DFT (r2SCAN) run on Sr₀.₉₆₉Cr₀.₀₃₁O in No. 225, random-alloy phase finished: mean abs. μ_spin in Cr spheres = 3.18 μ_B